DFT results

Sc12C5N [C2/m] by r2SCAN → average Bader charge of Sc 1.22 e, average Bader charge of C -2.36 e, average Bader charge of N -2.01 e
AlAsS3 [C2/m] by r²SCAN+rVV10 → average Bader charge of Al 2.36 e, average Bader charge of As 0.80 e, average Bader charge of S -1.05 e
Ni2SiP [Pmmn] by r2SCAN → average Bader charge of Ni -0.13 e, average Bader charge of Si 0.52 e, average Bader charge of P -0.25 e
InZn3Ca2 [Fmmm] by r2SCAN → average Bader charge of Ca 1.36 e, average Bader charge of Zn -0.62 e, average Bader charge of In -0.87 e
NaRb2BP2 [C2/m] by r²SCAN+rVV10 → average Bader charge of Rb 0.77 e, average Bader charge of Na 0.81 e, average Bader charge of B -1.08 e, average Bader charge of P -0.64 e
La6PSe3S2 [C2/m] by r²SCAN+rVV10 → average Bader charge of La 1.58 e, average Bader charge of P -1.90 e, average Bader charge of Se -1.46 e, average Bader charge of S -1.60 e
RhCr3N [Pm-3m] by r2SCAN → average Bader charge of Cr 1.00 e, average Bader charge of Rh -1.27 e, average Bader charge of N -1.72 e
Sr2In3Ga5 [P-4m2] by r2SCAN → average Bader charge of Sr 1.40 e, average Bader charge of In -0.32 e, average Bader charge of Ga -0.37 e
RhMoNbTa [P4mm] by r2SCAN → average Bader charge of Ta 0.92 e, average Bader charge of Nb 0.89 e, average Bader charge of Mo -0.55 e, average Bader charge of Rh -1.26 e
GeI2O6F2 [P21] by r²SCAN+rVV10 → average Bader charge of Ge 2.69 e, average Bader charge of I 2.80 e, average Bader charge of O -1.13 e, average Bader charge of F -0.75 e
Ba2CdUS6 [C2/m] by r²SCAN+rVV10 → average Bader charge of Ba 1.55 e, average Bader charge of Cd 1.03 e, average Bader charge of U 2.16 e, average Bader charge of S -1.05 e
InPtLi2 [F-43m] by r2SCAN → average Bader charge of Li 0.85 e, average Bader charge of Pt -1.81 e, average Bader charge of In 0.10 e